First-principles data

compound & space group & method & result \\
\hline
Ag1 Ba7 O2 Sb2 & I4/mmm & r2SCAN+rVV10 & 5p orbital population per Sb atom (occupied states) 4.8; antimony 5p band centre (filled states only, Fermi level at zero) -2.21 eV; 2p orbital population per O atom (occupied states) 5.3; oxygen 2p band centre (filled states only, Fermi level at zero) -4.08 eV \\
ScTi2Co9 & R-3m & DFT-r2SCAN & free-carrier plasma frequency 2.92 eV; root-mean-square Fermi velocity 2.07 ×10⁵ m/s; resistivity–mean free path product (ρλ) 15.1 ×10⁻¹⁶ Ω m²; min. plasma freq. 2.90 eV; maximum plasma frequency 2.93 eV; best-axis ρλ 14.8 ×10⁻¹⁶ Ω m² \\
La2 P3 Pd4 Sn1 & P$\bar{4}$m2 & DFT-r2SCAN & minimum Pd–P interatomic distance 2.38 Å; minimum Pd–Sn interatomic distance 2.65 Å; minimum La–P interatomic distance 3.19 Å \\
La5GeBi2 & Pnma & r2SCAN+rVV10 & E$_{form}$ -0.99 eV/atom \\
La2RhRuO8 & P-1 & DFT-r2SCAN & C$_{11}$ 87.2 GPa; C$_{12}$ 82.2 GPa; C$_{13}$ 65.5 GPa; C$_{22}$ 198 GPa; C$_{23}$ 81.6 GPa; C$_{33}$ 214 GPa \\
Al2VO(BO3)2 & R32 & DFT-HSE06 & calculated min. direct gap 3.63 eV \\
In2 S4 Sc1 & Imma & DFT-r2SCAN & 3d orbital population per Sc atom (occupied states) 1.6; 5s orbital population per In atom (occupied states) 1.1; indium 5s band centre (filled states only, Fermi level at zero) -6.93 eV; 5p orbital population per In atom (occupied states) 1.4; 3p orbital population per S atom (occupied states) 4.7; sulfur 3p band centre (filled states only, Fermi level at zero) -4.37 eV \\
MgGaAlO4 & Imma & DFT-r2SCAN & electron mass parallel to the a-axis 0.32 mₑ; m$_e$*[001] 0.36 mₑ; electron m* (∥ b) 0.39 mₑ \\
Pt1 Sn1 Sr1 Zn2 & Imm2 & DFT-r2SCAN & 5p orbital population per Sn atom (occupied states) 3.6; tin 5p band centre (filled states only, Fermi level at zero) -2.99 eV \\
Ba2 Co1 O6 Te1 & Fm$\bar{3}$m & r2SCAN+U & O quadrupolar coupling magnitude 7.92 MHz; position of the highest-frequency peak in the oxygen NQR spectrum 2.37 MHz \\
Ni2SbTe & Pbcm & DFT-r2SCAN & mean Ni Bader volume 12.5 Å3; mean Sb Bader volume 21.9 Å3; mean Te Bader volume 23.9 Å3 \\
B1 Se3 Sn1 & P1 & r2SCAN+rVV10 shifted to the HSE06 gap & RI (long-wavelength limit) 3.08; ion-clamped dielectric constant 9.47; 589 nm refractive index 3.50; double refraction at long wavelengths 0.828; birefringence at 589 nm 0.426; E$_{onset}$ (direct absorption, α = 1/μm) 1.71 eV \\
Al3 Mg1 Zn1 & P2$_1$/m & DFT-r2SCAN & 3d orbital population per Zn atom (occupied states) 9.9; zinc 3d band centre (filled states only, Fermi level at zero) -8.18 eV; 3p orbital population per Al atom (occupied states) 2.5; aluminum 3p band centre (filled states only, Fermi level at zero) -4.06 eV \\
Au1 Cs1 Pa1 S3 & Cmcm & r2SCAN+rVV10 & EFG V$_{zz}$ (Cs) 7.42 ×10²¹ V/m²; electric field gradient asymmetry η at the cesium nucleus 0.58; Cs quadrupolar coupling magnitude 0.615 MHz; position of the highest-frequency peak in the cesium NQR spectrum 0.127 MHz \\
Li2SrGeTe4 & I-42m & r2SCAN+rVV10 & VB1–VB2 splitting 0.46 eV \\
Sr5Zn2Ga5 & C2/m & DFT-r2SCAN & ρλ along the worst axis 45.9 ×10⁻¹⁶ Ω m²; current spin polarisation P -12 % \\
Co5 Ga4 La2 & Fmmm & DFT-r2SCAN & DOS(E$_F$) 0.34 per eV per atom \\
Cs1 F6 Np1 Rb1 & P$\bar{3}$1c & r2SCAN shifted to the HSE06 gap & index of refraction at 589 nm for light polarized perpendicular to the c-axis 1.42; index of refraction for c-polarized light (589 nm) 1.41 \\
Cr1 Cs1 O2 P2 Se5 & P1 & r2SCAN+rVV10 & largest magnetic moment from the spin density integrated over an atomic sphere 2.43 μB \\
CsLa(SO4)2 & P-3 & r2SCAN + spin-orbit coupling & SOC-induced valence-band spin splitting 0.00 meV; linear-in-k valence-band spin-splitting parameter 0.00 eV Å; conduction-band spin splitting 0.00 meV; conduction-band spin-splitting coefficient α 0.00 eV Å \\
MgZrPdAg & F-43m & DFT-r2SCAN & volume-specific absorption cross-section σ$_{abs}$/V of a small sphere in H₂O (400–700 nm) 22 μm²/μm³; volume-specific absorption cross-section σ$_{abs}$/V of a small sphere in H₂O (700–1350 nm) 8.4 μm²/μm³ \\
LaMgCu4Al2 & R-3m & DFT-r2SCAN & interband part of Im ε(ω) at a photon energy of 0.5 eV 77; interband part of Im ε(ω) at a photon energy of 0.75 eV 43; interband part of Im ε(ω) at a photon energy of 1 eV 30; interband part of Im ε(ω) at a photon energy of 1.25 eV 21; interband part of Im ε(ω) at a photon energy of 1.5 eV 14; interband part of Im ε(ω) at a photon energy of 2 eV 12 \\
Ga1 La2 P3 Pt4 & P$\bar{4}$m2 & DFT-r2SCAN & reflectance at a wavelength of 450 nm 43 %; reflectance at a wavelength of 550 nm 43 %; reflectance at a wavelength of 633 nm 46 %; reflectance at a wavelength of 650 nm 45 % \\
C$_3$H$_6$Cl$_4$CuN$_2$O & P2$_1$/c & r2SCAN+rVV10 & hull distance 147 meV/atom; cohesive energy per atom 3.97 eV/atom; D$_{calc}$ 2.22 g/cm^3 \\
Br6 Cs2 Rb3 Tl1 & C2/m & r2SCAN+rVV10 & mean Cs Bader volume 39.8 Å3; mean Rb Bader volume 29.8 Å3; mean Tl Bader volume 35.9 Å3; mean Br Bader volume 47.2 Å3 \\
Ge2 S6 Si1 & Ibam & DFT-r2SCAN & mean Ge Bader volume 13.3 Å3; mean Si Bader volume 5.8 Å3; mean S Bader volume 30.5 Å3 \\
Br2 F1 Mn1 Tl1 & P4/mmm & r2SCAN+U+rVV10 shifted to the HSE06 gap & E$_{onset}$ (direct absorption, α = 1/μm) 3.45 eV; calculated absorption threshold measured from the band-gap energy 0.65 eV; E$_{onset}$ (direct absorption, α = 10/μm) 4.43 eV; 589 nm absorption coefficient due to k-conserving transitions 0.00 per μm; ideal solar cell efficiency for a 0.5 μm thick absorber with direct absorption only 1.4 % \\
NiSnF4 & P-1 & r2SCAN+U & EFG V$_{zz}$ (Sn) -18.5 ×10²¹ V/m²; electric field gradient asymmetry η at the tin nucleus 0.27 \\
Ag3 Al1 Sr1 & Cmcm & DFT-r2SCAN & Al quadrupolar coupling magnitude 2.41 MHz; position of the highest-frequency peak in the aluminum NQR spectrum 0.664 MHz \\
Cu1 Pt1 Rh2 & R3m & DFT-r2SCAN & 4d orbital population per Rh atom (occupied states) 8.2; rhodium 4d band centre (filled states only, Fermi level at zero) -2.99 eV; 5d orbital population per Pt atom (occupied states) 9.0; platinum 5d band centre (filled states only, Fermi level at zero) -3.73 eV; 3d orbital population per Cu atom (occupied states) 9.7; copper 3d band centre (filled states only, Fermi level at zero) -2.58 eV \\
F7 Sr2 Ti1 & P2$_1$/c & r2SCAN+U & EFG V$_{zz}$ (Ti) 8.23 ×10²¹ V/m²; electric field gradient asymmetry η at the titanium nucleus 0.39; Ti quadrupolar coupling magnitude 49.1 MHz; position of the highest-frequency peak in the titanium NQR spectrum 10.4 MHz \\
C6 Co1 N6 Y1 & P6$_3$/mmc & DFT-r2SCAN & shear modulus G 15.7 GPa; tensile modulus 43.0 GPa; Poisson's ratio σ 0.37; D$_{calc}$ 1.63 g/cm^3; modulus of hydrostatic compression 54.3 GPa; universal anisotropy index A^U 4.8 \\